Simulation summary

The (101) surface of Li2Ag6Al in P42/mnm was studied in r2SCAN, where its surface formation energy equals 1.0 J/m^2.
Within r2SCAN, Gd₂NiRu₃ in No. 194 is found to have a Wulff-shape surface energy Σγ_hkl A_hkl/ΣA_hkl of 1.797 J/m^2, a largest {hkl} Wulff area fraction of 26 %, a flatness of the minimum-surface-energy crystal shape of 1.13, a Wulff shape elongation of 1, a degree of sphericity of the equilibrium crystal habit of 0.98 and a formation energy ΔE_f for a 5 nm crystallite of -0.023 eV atom⁻¹.
Within r2SCAN, BaMg5Ag2 in Immm is found to have a net spin moment of 0.0 μ_B/atom.
Within r2SCAN+U+rVV10, NiTeO4 in P21/c is found to have an average volume per atom of 11 A^3/atom.
alumotantite (AlTaO₄) was studied in HSE06, where its theoretical bandgap energy equals 5.0 eV.
Within r2SCAN, Hf₆P₂N in No. 12 is found to have a net spin moment of 0.0 μ_B/atom.
Within RPBE against the same mixture relaxed again, Ag₃AuGa in No. 62 (compare: mixture) is found to have an energy above the competing-phase mixture (RPBE) of 38 meV per atom.
The (101) surface of Ti2Ta2Ni2C in I-4m2 was studied in r2SCAN, where its E_ad (intact NH₃, r2SCAN) equals -1.23 eV.
Within r2SCAN, Mg₅In in No. 155 is found to have an average volume per atom of 22 A^3/atom.
Within r2SCAN, K₂(NO₂)(NO₃) in No. 1 is found to have an average volume per atom of 17 A^3/atom.
Sc5SiS4 in I4/m was studied in r2SCAN+rVV10, where its net spin moment equals 0.0 μ_B/atom.
Within r2SCAN, Ho2CdGe2 in P4/mbm is found to have an average volume per atom of 22 A^3/atom.
the YRh₅(112̄0) surface in No. 191 was studied in r2SCAN, where its E_vac − E_F equals 4.3 eV.
Within r2SCAN+rVV10, K₂Zn₃Te₄ in No. 72 is found to have a formation energy from the elements of -0.8 eV atom⁻¹.
Within r2SCAN, the (010) surface of Cs2CdTe2 in Ibam is found to have a surface formation energy of 0.1 J/m^2.
Within r2SCAN+rVV10, a neutral V_I center in MgInI₃ in No. 63 is found to have a change in net spin moment caused by a single vacancy of 1 μ_B.